DFT results

compound	symmetry	theory	result
monoclinic TlAgAcBr5	C2/c, #15	r²SCAN+rVV10	5f-projected electron count per Ac site in the occupied bands 0.4; band center ε_5f − E_VBM of occupied Ac states -1.56 eV; 4p-projected electron count per Br site in the occupied bands 5.4; band center ε_4p − E_VBM of occupied Br states -1.77 eV
rhombohedral BaNi4Sb2	R-3m, #166	DFT-r2SCAN	5p-projected electron count per Ba site in the occupied bands 6.0; occupied Ba 5p band center relative to the Fermi level -14.18 eV; 3d-projected electron count per Ni site in the occupied bands 9.0; occupied Ni 3d band center relative to the Fermi level -1.76 eV; 5s-projected electron count per Sb site in the occupied bands 1.7; occupied Sb 5s band center relative to the Fermi level -10.15 eV
monoclinic FeAu2InO6	C2/c, #15	r²SCAN+U	5p-projected electron count per In site in the occupied bands 0.7; band center ε_5p − E_VBM of occupied In states -4.07 eV; 2p-projected electron count per O site in the occupied bands 5.0; band center ε_2p − E_VBM of occupied O states -3.50 eV
triclinic C15H16IN3O5	P-1, #2	r²SCAN+rVV10	2p-projected electron count per N site in the occupied bands 3.1; band center ε_2p − E_VBM of occupied N states -4.34 eV; 5p-projected electron count per I site in the occupied bands 5.0; band center ε_5p − E_VBM of occupied I states -0.82 eV
monoclinic Gd2MgIrO6	P21/c, #14	DFT-r2SCAN	2p-projected electron count per O site in the occupied bands 5.0; band center ε_2p − E_VBM of occupied O states -3.93 eV
orthorhombic BaSr3S4	Cmmm, #65	r²SCAN+rVV10	5p-projected electron count per Ba site in the occupied bands 6.0; band center ε_5p − E_VBM of occupied Ba states -11.38 eV; 3p-projected electron count per S site in the occupied bands 5.5; band center ε_3p − E_VBM of occupied S states -1.01 eV
hexagonal LaNi2Ge	P63/mmc, #194	DFT-r2SCAN	4s-projected electron count per Ge site in the occupied bands 1.4; occupied Ge 4s band center relative to the Fermi level -9.50 eV; 4p-projected electron count per Ge site in the occupied bands 3.2; occupied Ge 4p band center relative to the Fermi level -3.45 eV
monoclinic CdInVF6	C2, #5	r²SCAN+U	3d-projected electron count per V site in the occupied bands 2.9; band center ε_3d − E_VBM of occupied V states -2.39 eV; 2p-projected electron count per F site in the occupied bands 5.7; band center ε_2p − E_VBM of occupied F states -4.80 eV
orthorhombic La5RhSn2	Pbam, #55	DFT-r2SCAN	5s-projected electron count per Sn site in the occupied bands 1.4; occupied Sn 5s band center relative to the Fermi level -6.98 eV; 5p-projected electron count per Sn site in the occupied bands 3.0; occupied Sn 5p band center relative to the Fermi level -1.60 eV
tetragonal Y3Ge6N11	P4bm, #100	DFT-r2SCAN	2p-projected electron count per N site in the occupied bands 4.3; band center ε_2p − E_VBM of occupied N states -2.53 eV
Ti4InAlN2	P-6m2	DFT-r2SCAN	3d-projected electron count per Ti site in the occupied bands 2.7; occupied Ti 3d band center relative to the Fermi level -2.51 eV; 5s-projected electron count per In site in the occupied bands 1.1; occupied In 5s band center relative to the Fermi level -6.05 eV; 5p-projected electron count per In site in the occupied bands 2.3; occupied In 5p band center relative to the Fermi level -3.43 eV
tetragonal Rb4RhAsCl12	P4/mmm, #123	r²SCAN+rVV10	4p-projected electron count per As site in the occupied bands 2.4; 3p-projected electron count per Cl site in the occupied bands 5.4; occupied Cl 3p band center relative to the Fermi level -2.60 eV